Calculated properties

We ran PBEsol on Pt3Zn3Ge2 (Pm) and found that its a-axis length is 5.446 Å, its length of lattice vector b is 3.935 Å and its lattice constant c is 5.832 Å. When a neutral Sn vacancy in KAu4Sn2 (I4/mcm) (28-atom cell) is calculated with PBE, the density of states within about 0.4 eV of the Fermi energy is 0.340 states/eV per atom. When YSc2Al3N6 (Cm) is calculated with LDA, the me* is 0.51 mₑ. When ordered Sn0.3Si0.2Ge0.5 (R3m) is calculated with GFN1-xTB (tight binding), the G_VRH is 22.98 GPa, the Young's modulus (Voigt–Reuss–Hill average) is 61.82 GPa, the elastic stiffness constant C11 is 97.15 GPa, the elastic stiffness constant C12 is 50.78 GPa, the elastic stiffness constant C13 is 47.81 GPa and the elastic stiffness constant C33 is 111.9 GPa. We ran PBE on the (010) surface of CdHgZnTe3 (Imm2) (6.9 Å film) and found that its mean nearest-neighbour distance is 2.743 Å, its film thickness (nucleus to nucleus) is 5.039 Å and its shortest interatomic distance d_min is 2.637 Å. When the (010) surface of NbW3 (Cmmm) (6.8 Å film) is calculated with PBEsol, the density of states within about 0.2 eV of the Fermi energy is 0.979 states/eV per atom. We ran PBEsol on indium(III) phosphide and found that its a-axis length is 5.870 Å, its D_calc is 4.789 g/cm3, its mean nearest-neighbour distance is 2.542 Å and its shortest interatomic distance d_min is 2.542 Å. In the lab, it shows a = 5.87 Å (300 K) and a density of 4.787 g/cm³ (300 K). When CoPd (11-20) (R-3m) (5.4 Å film) is calculated with MACE-MPA-0 (machine-learned potential), the surface formation energy is 1.67 J/m2. We ran PBE on ZnCd3Se2STe (Pm) and found that its calculated electronic band gap is 0.34 eV. When a neutral antimony vacancy (site 1 of 3) in BiSb3Se2Te4 (Cm) (30-atom cell) is calculated with r2SCANh, the net magnetic moment of the simulation cell (spin only) is 1 Bohr magnetons and the largest atomic spin magnetic moment is 0.131 Bohr magnetons. When delafossite CuInO2 (R-3m) is calculated with HSE06, the calculated lowest direct bandgap is 2.410 eV. When AgHf2N3 (R-3m) is calculated with PBEsol, the lowest zone-centre optic mode frequency (negative when imaginary) is 60.93 cm⁻¹, the mean electronic dielectric constant ε∞ is 9.703 and the direction-averaged n(0) is 3.115. When CsCd4P3 (11-20) (R-3m) (4.3 Å film) is calculated with PBE+D3(BJ), the electron affinity χ is 1.66 eV. We ran PBEsol on TlAlPAs (P3m1) and found that its mean atomic volume is 24.8 Å³ per atom. When a sheet of CdCl2-type cadmium(II) bromide (R-3m) (1 layer) is calculated with r2SCAN+D3(BJ), the ΔEf is -1.18 eV atom⁻¹. We ran AM05 on a sulfur dopant on an iodine site in a sheet of LuTlPI (25% S) (remark: doubtful) and found that its net magnetic moment of the simulation cell (spin only) is 0.000 Bohr magnetons and its largest atomic spin magnetic moment is 0.000 Bohr magnetons. When the (11-20) surface of Al2AsSb (P3m1) (8.4 Å film) is calculated with HSE06@PBE, the valence band maximum below the vacuum level is 5.44 eV. When a neutral oxygen vacancy in rutile stannic oxide (P4_2/mnm) (24-atom cell, Sn-rich) is calculated with PBE (remark: doubtful: it includes the strain energy of another functional's geometry), the E_form is 1.47 eV. When niobium gallium carbide (10-10) (P6_3/mmc) (8.0 Å film) is calculated with MACE-MPA-0 (machine-learned potential), the surface formation energy is 2.31 J/m2. We ran LDA on ordered Zr0.2Ti0.8N (R-3m) (remark: doubtful: it includes the strain energy of another functional's geometry) and found that its ΔEf is -2.14 eV atom⁻¹. When CoFe2O4 (Fd-3m) is calculated with MACE-MPA-0 (machine-learned potential), the mean atomic volume is 11.4 Å³ per atom. When In6AsP2Sb3 (P31m) is calculated with r2SCAN (remark: doubtful: the k-mesh, or the interpolation on it, may be too coarse), the Debye temperature derived from elastic moduli is 215.6 K. We ran LDA on a (010) film of ordered Hf0.5Zr0.5O2 (about 10 Å thick (on the ordered crystal's own axes)) and found that its valence band maximum below the vacuum level is 7.40 eV. We ran LDA on an aluminum dopant on a chromium site in rutile-type chromium dioxide (1 in 8) and found that its density of states within about 0.4 eV of the Fermi energy is 0.389 states/eV per atom, its spin polarisation of the electronic states near the Fermi level is 99.47 %, its net magnetic moment of the simulation cell (spin only) is 13 Bohr magnetons and its largest atomic spin magnetic moment is 2.145 Bohr magnetons.